DFT results

formula, symmetry, system, theory, remark, result
orthorhombic GaIn₄As₂Sb₃(1 0 0), Imm2, d_slab = 4.4 Å, DFT-PBEsol, -, surface energy σ 0.4 J/m2
orthorhombic MoTi(1 0 0), Pmmn, d_slab = 11.1 Å, PET-OMat-S (machine-learned potential), -, surface energy σ 2.0 J/m2
orthorhombic FeTi₃N, Cmcm, -, PET-OMat-S (machine-learned potential), without LO-TO splitting, highest phonon wavenumber at q = 0 (without LO–TO splitting) 522 cm-1
VMoW₂O₈, -, "(010)-cut slab, thickness ≈ 10 Å, indices referred to the ordered cell, Se substituted for the outermost O", DFT-PBEsol, doubtful, total magnetic moment per atom 0.0 μB/atom
rhombohedral TlRuF₆(112̄0), R3̄m, d_slab = 15.5 Å, DFT-PBEsol, -, maximum local spin moment 1.705 Bohr magnetons
CrGeO4, I41md, -, DFT-PBEsol, -, "near-Fermi-level density of states (DOS, window half-width ≈ 0.4 eV) 0.212 states/eV per atom; near-E_F spin polarization 99.66 %; Hill-averaged shear modulus G_H 129.4 GPa; aggregate Young's modulus Y (VRH) 330.7 GPa; second-order elastic constant C11 500.6 GPa; second-order elastic constant C12 33.21 GPa"
tetragonal Sn₄FeMn(1 0 0), I422, d_slab = 6.5 Å, DFT (LDA), -, "near-Fermi-level density of states (DOS, window half-width ≈ 0.2 eV) 0.763 states/eV per atom; near-E_F spin polarization -40.50 %; maximum local spin moment 2.928 Bohr magnetons"
trigonal MoTaSSe₃, P3m1, "Sb substituting for S (next to 3 Mo), 1/6 substitution", MS-PBEl, -, "near-Fermi-level density of states (DOS, window half-width ≈ 0.4 eV) 0.480 states/eV per atom"
tetragonal In₅LiPr, P4/mmm, -, PBEsol+U, "doubtful: the run may have ended in a false, metastable or unconverged electronic or spin state", total magnetic moment per atom 0.4 μB/atom
trigonal AgCo₂(101̄0), P3̄m1, d_slab = 4.5 Å, PBEsol+DMFT, -, largest paramagnetic-state d-shell local moment at long times 1.460 Bohr magnetons; largest unscreened (instantaneous) d-shell local moment 1.812 Bohr magnetons; quasiparticle mass renormalisation 3.483
Sc6SiSe3S2, C2/m, "(010) surface, 5.6 Å film", DFT-r2SCAN, -, E_vac − E_F 2.8 eV
monoclinic W₂Ta(0 0 1), C2/m, d_slab = 12.1 Å, N12, doubtful: it includes the strain energy of another functional's geometry, surface energy σ 3.7 J/m2
FrLi2As, -, "(010) film, about 14 Å thick (on the ordered crystal's own axes), with Na for the outermost Li", DFT-PBEsol, -, VBM depth below vacuum 1.9 eV
tetragonal Ag₄SSe, P4mm, -, DFT-r2SCAN, -, unit cell dimension a 5.833 Å; c 4.153 Å
Hf3Ti3GeSi2, P-62m, "(10-10) surface, 18.1 Å film", r²SCAN+D3(BJ)-ATM, -, surface energy σ 2.8 J/m2
tetragonal AlRu₃Ta₂, P4/mmm, -, BEEF-vdW, doubtful: it includes the strain energy of another functional's geometry, ΔH_f -0.5 eV/atom
cubic Zr, Fm3̄m, -, DFT-r2SCAN, -, unit cell dimension a 4.529 Å
monoclinic Zn₂Ge₂PAs₃, C2, -, DFT-HSE06, -, calculated largest gap near E_F 1.391 eV; calculated energy gap between occupied and unoccupied states 1.391 eV
SrPd2Ga, P63/mmc, "neutral H interstitial, 32-atom cell, from the pure elements", r²SCAN+SOC, -, formation energy E_f -0.5 eV
orthorhombic Tl₂KBr₃(0 1 0), Immm, d_slab = 9.8 Å, DFT-HSE06, -, electron affinity (EA) 2.0 eV
orthorhombic Pt₃Ge₂, Cmcm, "Re substituting for Pt (10-fold site), with 5.56% rhenium", r²SCAN+SOC, -, "near-Fermi-level density of states (DOS, window half-width ≈ 0.4 eV) 0.413 states/eV per atom"
monoclinic SnCdO₃(0 1 0), P2₁/m, d_slab = 9.8 Å, SG4, -, electron affinity (EA) 4.8 eV
MoSi2-type Ti2Pd, I4/mmm, "Ir substituting for Ti, 1 in 18", DFT-HSE06, -, "near-Fermi-level density of states (DOS, window half-width ≈ 0.4 eV) 0.553 states/eV per atom"
HfTi4N4, I4/m, "neutral Ti vacancy, 36-atom cell", HISS, -, "near-Fermi-level density of states (DOS, window half-width ≈ 0.4 eV) 0.294 states/eV per atom"
cubic LiO₂(0 0 1), Pa3̄, d_slab = 9.6 Å, HISS, -, calculated electronic band gap 2.3 eV
WMo2Cr, F-43m, "(110) surface, 6.5 Å film", DFT-r2SCAN, doubtful, total magnetic moment per atom 0.4 μB/atom
thortveitite (Sc₂Si₂O₇), -, "Cr substituting for Si, 1/8 substitution", DFT-r2SCAN, -, substitution energy 3.3 eV
perovskite YGaO3, Pnma, "(001) surface, 7.9 Å film", DFT-PBEsol, -, surface energy σ 1.5 J/m2
tetragonal Sc₄AsS₃(1 0 0), I4/mmm, d_slab = 5.2 Å, DFT-PBEsol, -, surface energy σ 0.6 J/m2
orthorhombic ZnSc₂N, Cmcm, -, DFT-PBEsol, -, minimum optical phonon frequency ω_min at the Γ point (imaginary modes negative) 92.53 cm-1
PtI2Br, C2/c, -, DFT-HSE06, -, calculated electronic band gap 0.9 eV
Y2Co3Ge, P63/mmc, "(10-10) surface, 4.5 Å film", DFT-r2SCAN, -, E_vac − E_F 2.9 eV